r2SCAN gives Cu2In3Mg3Pd (space group P-62m) a wavelength (dip in reflectance) of 700 nm and a reflectance (dip in reflectance) of 66 %. r2SCAN gives HfNbRhTi (space group P4mm) a wavelength (dip in reflectance) of 420 nm and a reflectance (dip in reflectance) of 48 %. r2SCAN predicts that Hf4Rh3Ru (space group P4/mmm) has a wavelength (dip in reflectance) of 500 nm and a reflectance (dip in reflectance) of 34 %. r2SCAN gives SrInSn (space group P-6m2) a wavelength (dip in reflectance) of 700 nm and a reflectance (dip in reflectance) of 36 %. r2SCAN gives MgIrCuGa (space group F-43m) a wavelength (dip in reflectance) of 420 nm and a reflectance (dip in reflectance) of 38 %. r2SCAN predicts that KCeCu2P2 (space group P-3m1) has a wavelength (dip in reflectance) of 470 nm and a reflectance (dip in reflectance) of 34 %. r2SCAN predicts that Ag6CaSr5 (space group Immm) has a wavelength (dip in reflectance) of 660 nm and a reflectance (dip in reflectance) of 37 %. r2SCAN predicts that Ni3Se2Sn2 (space group R-3m) has a wavelength (dip in reflectance) of 450 nm and a reflectance (dip in reflectance) of 45 %.